Crystal	Space group	Theory	Absorption of a small sphere in water (400 to 700 nm) [μm²/μm³]	Absorption of a small sphere in water (700 to 1350 nm) [μm²/μm³]
Nb12InGa3	Pmmm	r2SCAN meta-GGA	11	4.7
GaZn₄Cu₅	P4/mmm	r2SCAN meta-GGA	20	1.6
InCoHf₂	C2/m	r2SCAN meta-GGA	15	5.3
CaIrIn	Pnma	r2SCAN meta-GGA	17	5.4
Y₈CN₃S₃	R3̄m	r2SCAN meta-GGA	18	18
Ga₂ZnCuSr₂	Ibam	r2SCAN meta-GGA	23	6.4
CuYSi	P6̄m2	r2SCAN meta-GGA	29	4.7
Mo₆VTa	P4/mmm	r2SCAN meta-GGA	10	3.8
YAg6Al6	Immm	r2SCAN meta-GGA	13	3.9
body-centered cubic arsenic	-	r2SCAN meta-GGA	4.3	1.1
Sr6Zn5In	Cmmm	r2SCAN meta-GGA	35	7.4
AuYSi	P6₃/mmc	r2SCAN meta-GGA	22	6.2